Calculated properties

| crystal | symmetry | case | method | remark | result |
|---|---|---|---|---|---|
| reaction Ru(cymene)(tmm)* → Ru(tmm)* + cymene* on Ru(0001) precovered with 10.1 H per nm² | - | 1.59 nm² cell, cymene: p-cymene, tmm: trimethylenemethane | harmonic transition-state theory on RPBE//rev-vdW-DF2 | the search may have missed a lower arrangement of the layer; DFT didn't follow the whole path; may be too fast, as any rise to the separated fragments isn't counted; the reactant is unbound in this method, so this means little | log10(k_1/s⁻¹), forward step, T = 200 °C 4.3; log10(k_1/s⁻¹), forward step, T = 300 °C 5.8; log10(k_1/s⁻¹), forward step, T = 400 °C 6.9 |
| amorphous multicomponent oxide with In, Ga and Zn cations in a mole ratio of 1:3:6 | - | O atom (bonded to 1 In and 3 Zn; 3.19 Å from the defect) at an O vacancy holding two H (charge +2; as one H on metal and a hydroxyl; the missing O was bonded to 2 Ga and 1 Zn; nearest metals Ga at 1.8 Å, Ga at 1.9 Å, Zn at 2.6 Å, Zn at 3.2 Å and Ga at 3.4 Å) | LAK on r²SCAN geometries | such values missed their lab check; a learned potential made the glass | C_Q(¹⁷O) -2.33 MHz |
| titanium silicocarbide | P6₃/mmc | bismuth diffusing by the vacancy mechanism, Si-site substitutional–vacancy pair, vacancy also on the Si site | optB86b-vdW on r²SCAN geometries | not checked against measurements; activation energies built on it missed their lab check | in-plane migration barrier, (001) plane 0.80 eV; energy of the highest solute–vacancy exchange transition state above the lowest-energy solute–vacancy pair 0.80 eV |
| a single Bi adatom on W(110) | - | - | RPBE | the same calculation in r2SCAN+rVV10 missed its lab check on barriers | adatom migration barrier for hopping in the most favourable direction 0.501 eV |
| Ta₃N₅ (amorphous) | - | one Ar atom, static structure, most stable location in one simulation box, center-to-nearest-atom distance in undisturbed glass: 2.61 Å, shortest contact: Ar···N 2.70 Å | r²SCAN+rVV10 | a learned potential made the glass; bonds of the glass change | maximum guest harmonic frequency in the frozen-host approximation 220 cm-1; ω_harm of the guest (2nd highest mode, fixed host) 190 cm-1; harmonic vibrational frequency of the guest's 3rd highest mode with the glass atoms frozen 140 cm-1 |
| bare InP(110) | - | reaction InMe3 → InMe2* + Me* (dissociative adsorption), 1.47 nm² cell | rev-vdW-DF2//r²SCAN+rVV10 | not checked against measurements | adsorption energy of the reactant before it reacts (negative values mean binding) -1.12 eV; energy change on going from the separated reactants to the product -1.31 eV; best-site reaction energy, separated reactants to product (best of the sites found) -1.44 eV |
| N₂O* → N₂* + O* on acac-precovered Rh(111) (1.9 acac/nm²) | - | 1.57 nm² cell, acac: acetylacetonate | optB88-vdW//rev-vdW-DF2 | not checked against measurements | ΔE_rxn (species adsorbed separately) -2.53 eV |
| zinc on the hafnium site near the interface of a-HfO₂ on a-InGa₃Zn₂O₈ | - | site in the amorphous HfO₂ film, 0.9 Å off interface 2, CN = 6 (O) | DFT-HSE06 | one site in one model; a metastable level; this method missed its lab check; includes rebonding | optical (vertical) transition level ε_opt(-1→-2) with respect to the valence band maximum of amorphous InGa₃Zn₂O₈ 2.82 eV; Franck-Condon relaxation energy in charge state -2 after the vertical transition from -1 1.49 eV; optical (vertical) transition level ε_opt(-2→-1) with respect to the valence band maximum of amorphous InGa₃Zn₂O₈ 0.29 eV; Franck-Condon relaxation energy in charge state -1 after the vertical transition from -2 1.04 eV; configuration-coordinate difference ΔQ between the -1 and -2 charge states 6.5 amu^½ Å |